| compound | space group | system | functional | remark | result |
|---|---|---|---|---|---|
| amorphous HfO2 with 6.7 F per nm² | - | reaction HfBr* + 3 F* → Hf vacancy + HfF3Br(g) at a top Hf atom (originally bonded to 5 F and 1 O), 1.19 nm² cell | HSE06-D3(BJ)//r²SCAN+rVV10 | not checked against measurements; one patch of a glass that a learned potential made; the surface is metastable, as it has a lower form | E_des(etch product) 4.15 eV |
| a-InGaZnO₄ (low density, 5.53 g/cc) | - | O atom (bonded to 1 Ga and 2 Zn; to 1 Ga and 3 Zn without the defect; 3.57 Å from the defect) at an O vacancy (charge 0; the missing O was bonded to 1 Ga and 3 Zn; nearest metals Zn at 1.7 Å, Ga at 1.8 Å, Zn at 2.2 Å, Zn at 3.3 Å and Zn at 3.5 Å) | HSE06 on r²SCAN geometries | such values missed their lab check; a learned potential made the glass | C_Q(¹⁷O) -3.43 MHz |
| amorphous oxide with a metal composition of In:Ga:Zn = 1:1:2 | - | 18 Ga atoms, pristine, quenched model 1 | r2SCAN | not checked against measurements; a learned potential made the glass | initial-state Ga 1s core-level shift (CLS) from the mean binding energy of all Ga sites, averaged over the 15 with 4 O nearest neighbours -0.03 eV; initial-state Ga 1s core-level shift (CLS) from the mean binding energy of all Ga sites, averaged over the 3 with 5 O nearest neighbours 0.15 eV |
| elemental rhodium (Rh) | Fm3̄m, no. 225 | S at an interstitial site, preferred site, S with 6 Rh nearest neighbors, H₂S as S source and H₂ as by-product | r²SCAN+rVV10 on rescaled r²SCAN geometries | not checked against measurements | energy of solution ΔE_sol (ZPE not included) 2.05 eV; energy of solution corrected for zero-point vibrations using r2SCAN frequencies 2.00 eV |
| scission of surface-bound MoO(CH₃)F₃ into surface-bound MoOF₃ and CH₃ on Mo(110) | - | - | RPBE//rev-vdW-DF2 | - | forward activation barrier from the adsorbed reactant 0.36 eV |
| amorphous Ga₂O₃ | - | O atom (bonded to 3 Ga; 3.01 Å from the defect) at interstitial H (charge +1; as a hydroxyl; nearest metals Ga at 2.4 Å, Ga at 2.6 Å, Ga at 2.6 Å, Ga at 3.1 Å and Ga at 3.4 Å) | r2SCAN | not checked against measurements; a learned potential made the glass; includes a lasting rearrangement of the glass; without the cell's charged background, about 0.2 eV higher per unit of positive charge; with the core hole its sign may differ | O 1s XPS binding energy shift (initial-state approximation) referenced to the mean of all O sites in the defect-free film 0.46 eV; initial-state ΔBE(O 1s) vs. the same atom without the defect 0.34 eV |
| osmium (Os) | P6₃/mmc, no. 194 | freestanding nanowire (growth direction [0001], diameter 0.73 nm), longitudinal transport at 300 K, 13 atoms per period | PBEsol + non-self-consistent spin-orbit coupling on rescaled r²SCAN geometries | not checked against measurements; functionals differ widely on its moments | ballistic conductance at -0.2 eV relative to the Fermi level 6.14 G₀; ballistic conductance at -0.1 eV relative to the Fermi level 7.36 G₀; ballistic conductance at +0.1 eV relative to the Fermi level 5.48 G₀; ballistic conductance at +0.2 eV relative to the Fermi level 5.69 G₀ |
| the aqueous cleavage of the Ge-N bond of Ge(OH)3-NHGe(OH)3 (a cluster model of the oxidised surface of a nitride of Ge) by OH⁻ | - | 3 further explicit waters, etchant at 1 mol/L, associative path | ωB97M-V/SMD//B3LYP-D4 | this method missed its lab check | electronic energy change from the isolated reactants to intermediate 3 (adduct) -93.7 kJ mol⁻¹; Eel(TS4, Ge–N cleavage) − Eel(separated reactants) -92.4 kJ mol⁻¹; ΔEel(separated reactants → product complex) -116.1 kJ mol⁻¹ |